{"formula": "the reaction (CH3)3CNH2* → (CH3)3CNH* + H* on N/Ti-terminated TiN(100)", "xc": "harmonic transition-state theory on RPBE//rev-vdW-DF2", "log10(k_f/s⁻¹) at 200 °C": 2.0, "log10(k_f/s⁻¹) at 300 °C": 3.8, "log10(k_f/s⁻¹) at 400 °C": 5.1, "log₁₀(k_−1/s⁻¹), reverse step, per site with θ = 1 for each reacting adsorbate, T = 300 °C": 7.6, "log10 of the reactive sticking coefficient at 300 °C": -13.1}
{"formula": "cyclo[C(CH₂CH₃)(SiH)CHCHCHCH](ad) → C2H5C5H4(ad) + SiH(ad) on NiSi₂(111) (Si-terminated)", "xc": "harmonic transition-state theory on RPBE//rev-vdW-DF2", "remark": "no saddle, as the path falls straight to the products", "log10(k_f/s⁻¹) at 200 °C": 10.6, "log10(k_f/s⁻¹) at 300 °C": 11.2, "log10(k_f/s⁻¹) at 400 °C": 11.6, "log₁₀(k_−1/s⁻¹), reverse step, per site with θ = 1 for each reacting adsorbate, T = 300 °C": 8.5}
{"formula": "CoO(acac)* → CoO* + acac* on Co(0001)", "case": "acac: acetylacetonate", "xc": "harmonic transition-state theory on optB88-vdW//rev-vdW-DF2", "remark": "the same calculation in rev-vdW-DF2 missed its lab check on barriers; the saddle has no imaginary mode on a rigid slab", "log10(k_f/s⁻¹) at 200 °C": 2.4, "log10(k_f/s⁻¹) at 300 °C": 3.9, "log10(k_f/s⁻¹) at 400 °C": 5.0, "log₁₀(k_−1/s⁻¹), reverse step, per site with θ = 1 for each reacting adsorbate, T = 300 °C": 9.6}
{"formula": "CH₃CH₂CH₂C(ads) → CH₃CH₂CHC(ads) + H(ads) on NiAl(110) with mixed Al/Ni termination", "xc": "harmonic transition-state theory on rev-vdW-DF2", "remark": "this method missed its lab check on barriers", "log10(k_f/s⁻¹) at 200 °C": 6.6, "log10(k_f/s⁻¹) at 300 °C": 7.8, "log10(k_f/s⁻¹) at 400 °C": 8.6, "log₁₀(k_−1/s⁻¹), reverse step, per site with θ = 1 for each reacting adsorbate, T = 300 °C": 7.6}